Crystal; Space group; Method; ΔHf [eV atom⁻¹]
orthorhombic Cd2AlSbSe2; Imm2, #44; HSE06 hybrid DFT; -0.62
CsICl4; I4/mcm; rev-vdW-DF2; -1.01